Calculated properties

In-Zn-O in the amorphous phase (In:Zn at. ratio 5:1), In atom (neighbours O at 2.10, 2.12, 2.19, 2.19 and 2.29 Å; nearest metal Zn at 3.01 Å; 3.67 Å from the defect) at an O vacancy (charge +1; the missing O was bonded to 4 In; nearest metals In at 1.9 Å, In at 2.1 Å, In at 2.4 Å, In at 2.9 Å and In at 3.7 Å) | LAK on r²SCAN geometries (remark: not checked against measurements; a learned potential made the glass; it may ionize in a larger cell; the isotropic part lacks core polarization; this form is never the stable one in HSE06) | isotropic hyperfine parameter a for In-115 44.4 MHz | smallest-magnitude eigenvalue of the In-115 hyperfine matrix 43.6 MHz | middle eigenvalue of the In-115 hyperfine matrix (ordered by magnitude) 44.0 MHz | largest-magnitude principal value of the ¹¹⁵In hyperfine tensor 45.7 MHz
Al(C$_{2}$H$_{5}$)$_{2}$(acac) adsorbed on the Al/Ni-terminated (110) surface of NiAl, acac: acetylacetonate | rev-vdW-DF2 | nearest surface Ni distance from adsorbate C 2.04 angstrom | nearest surface Al distance from adsorbate O 1.86 angstrom | nearest surface Al distance from adsorbate C 2.52 angstrom | d$_{max}$(Al-C) within the adsorbate 1.98 angstrom | longest C–C bond in the adsorbed species 1.54 angstrom | d$_{max}$(Al-O) within the adsorbate 1.89 angstrom
W (space group Im-3m), in shear on (112) along [11-1], other stresses relaxed | DFT-r2SCAN (remark: past the first instability in r2SCAN) | minimum phonon frequency over q-points commensurate with a small supercell at a shear strain of 31.5% (excluding acoustic modes at Γ, imaginary given as negative) -0.78 THz
Si(111), with one F on each top Si atom, etch step (*Si)3SiF + MeOH(g) → (*Si)3Si(OCH3) + HF(g) (MeOH replacing F), 1.15 nm² cell | transition-state theory on HSE06-D3(BJ)//r²SCAN+rVV10 (remark: r2SCAN+rVV10 missed its lab check on barriers) | log₁₀ of the barrier-crossing rate (s⁻¹ per free site) from the gas phase at 25 °C and 1 Torr -9.5 | log₁₀ of the barrier-crossing rate (s⁻¹ per free site) from the gas phase at 250 °C and 1 Torr -5.0 | log₁₀ of the barrier-crossing rate (s⁻¹ per free site) from the gas phase at 600 °C and 1 Torr -2.4 | log10(k/s⁻¹) for barrier crossing from the adsorbed state at 25 °C -1.3 | log10(k/s⁻¹) for barrier crossing from the adsorbed state at 250 °C 4.6
amorphous Al$_{2}$O$_{3}$ bearing 7.2 OH groups per square nanometer, F atom (bonded to Al of the surface) of intact adsorbed SF4, surface concentration Γ = 0.90 nm⁻² | HSE06 ΔSCF on r²SCAN+rVV10 geometries (remark: its lab check passed, but had no case like this; one small patch, and a learned potential made the glass; the surface is metastable, as it has a lower form; partly dissociated, with a bond stretched by over 18%; at best metastable, as a reacted form is lower) | F 1s BE (vs. E$_{vac}$ of the adsorbate-free surface, one-point calibration to experiment) 690.60 eV
amorphous oxide with a metal composition of In:Ga:Zn = 2:1:1, O atom (bonded to 3 In and 1 Zn; 3.82 Å from the defect) at an O vacancy (charge +2; the missing O was bonded to 1 In and 2 Ga; nearest metals In at 2.0 Å, Ga at 2.6 Å, Ga at 2.7 Å, Zn at 3.1 Å and Zn at 3.3 Å) | DFT-r2SCAN (remark: such values missed their lab check; a learned potential made the glass; the sign means little, as η is near 1) | ¹⁷O quadrupole coupling constant (C_Q) 2.50 MHz | EFG asymmetry parameter η 0.94
AlHCl adsorbed on Ir(111) | rev-vdW-DF2 (remark: this method missed its lab check; a bond is so stretched that an adsorbate may be little more than its pieces) | formation energy relative to Al(s) and HCl(g) -3.75 eV
low-density amorphous InGaZnO$_{4}$ (5.24 g/cm³), O atom (neighbours Zn at 2.00 Å (which has 3 O), In at 2.19 Å (6 O), In at 2.30 Å (5 O), In at 2.41 Å (5 O); 2.95 Å from the defect) at an O vacancy (charge +1; the missing O was bonded to 1 In and 2 Zn; nearest metals Zn at 2.1 Å, Zn at 2.2 Å, In at 2.2 Å, Zn at 3.5 Å and In at 5.0 Å) | HSE06 on r²SCAN geometries (remark: a learned potential made the glass; this form is never the stable one in HSE06) | N$_{s}$↑ − N$_{s}$↓ in the atom's PAW sphere 0.014 electrons | p component of the local spin magnetization in the PAW sphere 0.068 electrons
O–Sn pair (neutral atoms, isolated), lowest-lying state found, unrestricted orbitals | scalar-relativistic r²SCAN | net number of unpaired spins at a separation of 1.1 Å 0.00 | net number of unpaired spins at a separation of 1.2 Å 0.00 | net number of unpaired spins at a separation of 1.3 Å 0.00 | net number of unpaired spins at a separation of 1.4 Å 0.00 | net number of unpaired spins at a separation of 1.5 Å 0.00 | net number of unpaired spins at a separation of 1.6 Å 0.00
gas-phase dissociative electron attachment e⁻ + GeEt → Ge + C2H5⁻ | B2GP-PLYP-D3(BJ)//ωB97X-D3(BJ) (remark: not checked against measurements; an atom's spin-orbit lowering may be too small) | 0 K thermochemical limit for the reaction 2.76 eV
α-quartz SiO$_{2}$, interstitial Au (Au$_\text{i}$), μ$_{tot}$(q = +2) = 1 μB, μ$_{tot}$(q = +1) = 0 μB | DD-r²SCAN (remark: such values missed their lab check) | photon energy of vertical emission on electron capture at charge +2, if radiative 7.14 eV | vertical photoionisation energy for electron release from charge state +1 9.55 eV | photon energy of vertical emission on hole capture at charge +1, if radiative 1.03 eV | vertical excitation energy from the VBM to the defect level, initial charge state +2 3.44 eV
freestanding nanosheet of polar Pmn2_1-phase HfO$_{2}$ with (011) faces and 5 cation layers, indexed on a 3.4 × 5.1 × 3.8 Å cell, with 4 H2O taken up on each face per 43 Å² cell, faces named by its polarization as cut | one-shot HSE06 on r²SCAN+rVV10 orbitals and geometries (remark: not checked against measurements; the film left that phase as it relaxed, and what it became depends on the search) | surface excess energy per unit area relative to the parent crystal and gaseous H$_{2}$O at 0 K, averaged over both sides -0.652 J m-2 | ΔE vs. bulk m-phase (P21/c) and free H$_{2}$O at 0 K -40.7 meV per cation
reaction of NH$_{2}$OH with Ge(OH)$_{2}$(GeH$_{3}$)$_{2}$ in water to give Ge(OH)$_{2}$(GeH$_{3}$)(ONH$_{2}$) and GeH$_{4}$, 1 mol dm⁻³ in pure water, undissociated forms, no explicit solvent | DLPNO-CCSD(T)/CBS//B3LYP-D4 plus ωB97M-V/SMD solvation (remark: checked against only a few measurements) | reaction free energy at 25 °C -14.1 kJ mol⁻¹
aluminum–ligand bond scission Al(CH3CH(CH2)CH3)Cl2* → AlCl2* + CH3CH(CH2)CH3* on Al/Co-terminated CoAl(110) | r²SCAN+rVV10//rev-vdW-DF2 (remark: this method puts whole depositions too far uphill; the slab's lower magnetic state isn't used) | surface reaction energy ΔE, each adsorbate in its own cell -0.46 eV
anatase-phase TiO$_{2}$ in which 2 Ga and 1 W replace Ti atoms in a cell of 16 formula units, most stable configuration found, cell and ions fully relaxed, P$\bar{4}$m2 symmetry, ideal anatase axes (a ≤ b) | DFT (LDA) (remark: the same calculation in r2SCAN+rVV10 missed its lab check) | ω$_{soft}$ (E ∥ a) 254 cm⁻¹ | soft phonon frequency for polarization along b 254 cm⁻¹ | soft TO mode frequency for E ∥ c 340 cm⁻¹ | fractional soft-mode contribution to ε$_{ion}$ along a 0.43 | soft-mode fraction of the ionic dielectric constant along b 0.43 | relative weight of the soft mode in the phonon part of the permittivity (E ∥ c) 0.53
dissociation of adsorbed HCHO into adsorbed CH$_{2}$ and an adsorbed O atom on Al-terminated γ-TiAl(110) | harmonic transition-state theory on RPBE//rev-vdW-DF2 (remark: a structure isn't fully relaxed; may include the slab's own magnetism) | log10 of the rate constant of the forward reaction in s⁻¹ at 200 °C 8.3 | log10 of the rate constant of the forward reaction in s⁻¹ at 300 °C 9.2 | log10 of the rate constant of the forward reaction in s⁻¹ at 400 °C 9.9 | common logarithm of the rate constant of the back reaction in s⁻¹ per site, at 300 °C and unit coverages -5.9 | log10 γ at 300 °C, γ = reaction probability per gas-surface collision 0.0
NH adsorbed on the Al/Ir-terminated IrAl(110) surface | RPBE//rev-vdW-DF2 (remark: the same calculation in rev-vdW-DF2 missed its lab check) | E$_{form}$ using NH$_{3}$ gas and H$_{2}$ gas as references 0.40 eV
clean Cu(111) surface, tricarbonyl(trimethylenemethane)ruthenium adsorbed on a full inhibitor layer of 1,3-dimethylimidazol-2-ylidene (bound by IMe → C5H7N2* + ½ H2; 3.4 per nm²), less one molecule per cell,, 1.48 nm² of surface per supercell | rev-vdW-DF2//r²SCAN+rVV10 (remark: not checked against measurements) | energy change on adsorption of the intact molecule (negative if bound) -0.42 eV
hydroxylated monoclinic ZrO2(-111), with 4.5 bridging OH per nm², reaction Ru(tmm)(CO)3 → Ru(tmm)(CO)2* + CO (Ru(tmm)(CO)3 = tricarbonyl(trimethylenemethane)ruthenium) at a full inhibitor layer of trimethoxy(propyl)silane (bound by Si(nPr)(OMe)3 + H* → SiC5H13O2* + CH4O; 2.3 per nm²), less one molecule per cell,, 1.33 nm² cell, gas at 10 Pa | transition-state theory on ωB97M-V//r²SCAN+rVV10 (remark: not checked against measurements; with estimated vibrations) | activation energy for reaction out of the adsorbed state from the Arrhenius equation at 250 °C 1.80 eV | log10[k(250 °C)/s⁻¹] for the adsorbed precursor state reacting -4.2 | log10 γ (γ = reaction probability per collision) at 250 °C -10.2
gas-phase electron-impact dissociative ionization e + B(SiH$_{3}$)Cl$_{2}$ → BCl$_{2}$⁺ + SiH$_{3}$ + 2e | CCSD(T)//ωB97X-D3(BJ) (remark: not checked against measurements) | 0 K thermochemical limit for the reaction 11.01 eV
gas-phase dissociative ionization e⁻ + PCl2(OSiMe3) → PCl(OSiMe3) + Cl⁺ + 2 e⁻ | PBE0-D3(BJ)//ωB97X-D3(BJ) (remark: not checked against measurements) | 0 K thermochemical limit for the reaction 16.47 eV
bare Ru(0001), Cl atom (bonded to 3 Ru of the surface; one of 3 alike) of reacted MoOCl4 (split into ClMoO (on Ru) and 3 × Cl (on Ru)), coverage 0.99 per nm² | RPBE ΔSCF on r²SCAN+rVV10 geometries (remark: its lab check passed, but had no case like this; other products may be lower) | Cl 2p3/2 core-electron binding energy (CEBE) from E$_{F}$ on a scale anchored to one measured line 198.91 eV
2nd Si-N hydrolysis intermediate (Si nitride model cluster: Si(NH$_{2}$)$_{3}$-NH$_{2}$, assisting species: H$_{3}$PO$_{4}$, solvent: water), 3 further explicit waters, etchant at 1 mol/L, associative path; at this point: adduct | ωB97M-V/SMD//B3LYP-D4 | Si-N Wiberg bond order (bond to the leaving group) 0.48 | IAO atomic charge at the Si centre 1.72 e | IAO partial charge of the leaving nitrogen atom -0.77 e | WBI of the newly formed Si–O bond 0.38
SiGe (F-43m) with Ga on 6.25% of the Ge sites (1.5×10²¹ cm⁻³), ordered alloy, periodic array of neutral dopants, at the undoped r2SCAN lattice, no spin-orbit coupling | TASK on r²SCAN geometries (remark: the same calculation in HSE06 missed its lab check) | optical effective mass of holes m*$_{opt}$ 0.320 m₀ | plasma energy E$_{p}$ without background dielectric screening 2.51 eV